1. bare (110)-oriented NiAl surface, ordered monolayer of the phosphonic acid C18H39O3P (R-PO(OH)2 → RPO3H* + ½ H2, R = octadecyl): BEEF-vdW on rev-vdW-DF2 geometries (remark: this kind of calculation missed its lab check) packing density with the lower energy per molecule (3.46 vs. 4.33) 4.33 molecules/nm²
2. bare (100)-oriented TiN surface, ordered monolayer of the sulfonic acid C18H38O3S (R-SO3H → RSO3* + ½ H2, R = octadecyl): optB88-vdW on rev-vdW-DF2 geometries (remark: this kind of calculation missed its lab check) SAM packing density with the lowest energy per adsorbate (3.2 vs 3.74 vs 4.48) 4.48 molecules/nm²
3. hydroxylated α-Al2O3(0001) slab with 15.3 bridging OH per nm² of surface, ordered monolayer of the aminosilane C10H16F9NSi (O-H* + R-SiMe2(NMe2) → O-SiMe2R* + HNMe2, R = 1H,1H,2H,2H-perfluorohexyl): optB88-vdW on rev-vdW-DF2 geometries (remark: this kind of calculation missed its lab check) SAM packing density with the lowest energy per adsorbate (2.04 vs 2.56 vs 3.41) 2.04 molecules/nm²
4. clean silver (111) surface, ordered monolayer of the phosphonic acid C6H6F9O3P (R-PO(OH)2 → RPO3H* + ½ H2, R = 1H,1H,2H,2H-perfluorohexyl): rev-vdW-DF2 (remark: this kind of calculation missed its lab check) SAM packing density with the lowest energy per adsorbate (2.32 vs 2.78 vs 3.47) 3.47 molecules/nm²
5. clean aluminum (111) surface, ordered monolayer of the thiol C10H5F17S (R-SH → RS* + ½ H2, R = 1H,1H,2H,2H-perfluorodecyl): rev-vdW-DF2 (remark: this kind of calculation missed its lab check) SAM packing density with the lowest energy per adsorbate (2.42 vs 2.9 vs 3.63) 2.42 molecules/nm²
6. clean nickel (111) surface, ordered monolayer of the phosphonic acid C6H7O3P (R-PO(OH)2 → RPO3H* + ½ H2, R = phenyl): optB88-vdW on rev-vdW-DF2 geometries (remark: this kind of calculation missed its lab check) SAM packing density with the lowest energy per adsorbate (3.21 vs 3.85 vs 4.81) 3.85 molecules/nm²
7. H-terminated Si(111) (one H per surface Si atom), ordered monolayer of the alkene C9H10 (Si-H* + R-CH=CH2 → Si-CH2CH2R*, R = benzyl): r²SCAN+rVV10 on rev-vdW-DF2 geometries (remark: this kind of calculation missed its lab check) SAM packing density with the lowest energy per adsorbate (3.13 vs 3.91 vs 5.21) 3.91 molecules/nm²
8. bare (110)-oriented RuAl surface, ordered monolayer of the carboxylic acid C13H26O2 (R-COOH → RCOO* + ½ H2, R = dodecyl): optB88-vdW on rev-vdW-DF2 geometries (remark: this kind of calculation missed its lab check; r2SCAN+rVV10's magnetism here may be an artefact) SAM packing density with the lowest energy per adsorbate (3.19 vs 3.99 vs 5.32) 5.32 molecules/nm²
9. bare W2N(001) crystallizing in the tetragonal β-Mo2N type, ordered monolayer of the carboxylic acid C5H10O2 (R-COOH → RCOO* + ½ H2, R = butyl): BEEF-vdW on rev-vdW-DF2 geometries (remark: this kind of calculation missed its lab check) packing density with the lower energy per molecule (3.64 vs. 5.46) 3.64 molecules/nm²
10. clean titanium (0001) surface, ordered monolayer of the phosphonic acid C4H11O3P (R-PO(OH)2 → RPO3H* + ½ H2, R = butyl): r²SCAN+rVV10 on rev-vdW-DF2 geometries (remark: this kind of calculation missed its lab check; r2SCAN+rVV10's magnetism here may be an artefact; at one density or more, without spin, though the layer may be magnetic; at one density or more, a packing that reacted further is lower, so the layer may not last) SAM packing density with the lowest energy per adsorbate (3.37 vs 3.85 vs 4.49) 3.37 molecules/nm²
11. H-terminated Ge(111) (one H per surface Ge atom), ordered monolayer of the alkyne C10H18 (Ge-H* + R-C≡CH → Ge-CH=CHR*, R = octyl): r²SCAN+rVV10 on rev-vdW-DF2 geometries (remark: this kind of calculation missed its lab check) packing density with the lower energy per molecule (3.61 vs. 4.81) 4.81 molecules/nm²
12. bare rutile TiO2(110), ordered monolayer of the carboxylic acid C8H8O2 (R-COOH → RCOO* + H*, R = benzyl, H* on a surface anion): r²SCAN+rVV10 on rev-vdW-DF2 geometries (remark: this kind of calculation missed its lab check; sensitive to the slab's thickness; at one density or more, not every molecule is bonded to the surface; at one density or more, protons moved, so the layer isn't quite the equation's product) SAM packing density with the lowest energy per adsorbate (2.61 vs 3.49 vs 5.23) 2.61 molecules/nm²
13. rutile GeO2, clean (110) surface, ordered monolayer of the carboxylic acid C5H10O2 (R-COOH → RCOO* + H*, R = butyl, H* on a surface anion): BEEF-vdW on rev-vdW-DF2 geometries (remark: this kind of calculation missed its lab check; sensitive to the slab's thickness; at one density or more, protons moved, so the layer isn't quite the equation's product) SAM packing density with the lowest energy per adsorbate (2.8 vs 3.74 vs 4.2) 2.80 molecules/nm²
14. bare tetragonal SrTiO3(001), SrO-ended, ordered monolayer of the thiol C8H18S (R-SH → RS* + H*, R = octyl, H* on a surface anion): r²SCAN+rVV10 on rev-vdW-DF2 geometries (remark: this kind of calculation missed its lab check; at one density or more, protons moved, so the layer isn't quite the equation's product) packing density with the lower energy per molecule (3.3 vs. 4.95) 3.30 molecules/nm²
15. bare rutile SnO2(110), ordered monolayer of the phosphonic acid C11H23O3P (R-PO(OH)2 → RPO3H* + H*, R = undec-10-enyl, H* on a surface anion): optB88-vdW on rev-vdW-DF2 geometries (remark: this kind of calculation missed its lab check; sensitive to the slab's thickness; at one density or more, not every molecule is bonded to the surface; at one density or more, protons moved, so the layer isn't quite the equation's product; at one density or more, a proton has passed between the heads, so the equation gives their average form) SAM packing density with the lowest energy per adsorbate (2.33 vs 3.11 vs 4.66) 2.33 molecules/nm²
16. bare Ta(110), ordered monolayer of the alcohol C12H26O (R-OH → RO* + ½ H2, R = dodecyl): BEEF-vdW on rev-vdW-DF2 geometries (remark: this kind of calculation missed its lab check) SAM packing density with the lowest energy per adsorbate (3.72 vs 4.35 vs 5.21) 4.35 molecules/nm²
17. bare monoclinic ZrO2(001) substrate, ordered monolayer of the sulfonic acid C4H10O3S (R-SO3H → RSO3* + H*, R = butyl, H* on a surface anion): optB88-vdW on rev-vdW-DF2 geometries (remark: this kind of calculation missed its lab check; at one density or more, includes a rearrangement of the surface) packing density with the lower energy per molecule (2.48 vs. 3.73) 2.48 molecules/nm²
18. clean rhodium (111) surface, ordered monolayer of the amine C4H11N (R-NH2 → RNH2*, R = butyl): BEEF-vdW on rev-vdW-DF2 geometries (remark: this kind of calculation missed its lab check) SAM packing density with the lowest energy per adsorbate (4.02 vs 4.6 vs 5.36) 4.60 molecules/nm²
19. OH-terminated 4H-SiC(0001), one OH per outermost Si atom, ordered monolayer of the silanetriol C2H8O3Si (O-H* + R-Si(OH)3 → O-Si(OH)2R* + H2O, R = ethyl): r²SCAN+rVV10 on rev-vdW-DF2 geometries (remark: this kind of calculation missed its lab check; on the hexagonally stacked one of this polytype's two terraces; the silanes aren't cross-linked) SAM packing density with the lowest energy per adsorbate (3.49 vs 4.07 vs 4.88) 3.49 molecules/nm²
20. clean iridium (111) surface, ordered monolayer of the alcohol C18H38O (R-OH → RO* + ½ H2, R = octadecyl): rev-vdW-DF2 (remark: this kind of calculation missed its lab check) SAM packing density with the lowest energy per adsorbate (3.93 vs 4.49 vs 5.24) 3.93 molecules/nm²
21. clean copper (100) surface, ordered monolayer of the sulfonic acid C10H5F17O3S (R-SO3H → RSO3* + ½ H2, R = 1H,1H,2H,2H-perfluorodecyl): rev-vdW-DF2 (remark: this kind of calculation missed its lab check) SAM packing density with the lowest energy per adsorbate (2.25 vs 2.63 vs 3.16) 2.63 molecules/nm²
22. clean gold (111) surface, ordered monolayer of the carboxylic acid C11H5F17O2 (R-COOH → RCOO* + ½ H2, R = 1H,1H,2H,2H-perfluorodecyl): optB88-vdW on rev-vdW-DF2 geometries (remark: this kind of calculation missed its lab check; without the herringbone reconstruction) SAM packing density with the lowest energy per adsorbate (2.29 vs 2.75 vs 3.43) 3.43 molecules/nm²
23. bare AlN(10-10), ordered monolayer of the phosphonic acid C4H11O3P (R-PO(OH)2 → RPO3H* + H*, R = butyl, H* on a surface anion): BEEF-vdW on rev-vdW-DF2 geometries (remark: this kind of calculation missed its lab check; at one density or more, protons moved, so the layer isn't quite the equation's product; at one density or more, the molecules pull a cation off the surface, and may etch it) SAM packing density with the lowest energy per adsorbate (2.59 vs 3.24 vs 4.32) 3.24 molecules/nm²
24. clean cobalt (0001) surface, ordered monolayer of the carboxylic acid C8H8O2 (R-COOH → RCOO* + ½ H2, R = benzyl): rev-vdW-DF2 (remark: this kind of calculation missed its lab check) SAM packing density with the lowest energy per adsorbate (3.17 vs 3.81 vs 4.76) 3.81 molecules/nm²